Simulation summary

Sn3GeO8 [P2/m], Ga substituting for Sn (site 2 of 2), 1 in 6 | WC | theoretical widest DOS gap near the Fermi level EF: 0.916 eV | theoretical E_LUMO − E_HOMO: 0.000 eV
rock-salt CsCl [Fm-3m], neutral Cl vacancy, 32-atom cell | HSE06@PBE | theoretical widest DOS gap near the Fermi level EF: 4.923 eV | theoretical E_LUMO − E_HOMO: 0.482 eV | maximum spin magnetic moment on a single atom: 0.007 μ_B [experiment: undoped CsCl (Pm-3m): band gap = 8.3 eV]
GeSi5N8 [I-4, no. 82], neutral Si monovacancy (V(Si)) (site 1 of 2), calculated in a cell of 28 atoms | LAK | theoretical widest DOS gap near the Fermi level EF: 3.102 eV | theoretical E_LUMO − E_HOMO: 0.608 eV
InAl2N3 [P3m1, no. 156], In-site Cd (Cd(In)) (site 1 of 2), 1-in-8 replacement | SCAN | theoretical widest DOS gap near the Fermi level EF: 1.278 eV | theoretical E_LUMO − E_HOMO: 0.000 eV